Simulation summary

When YbInBr4 (P2/m) is calculated with r2SCAN+rVV10, the formation energy is -1.51 eV atom⁻¹.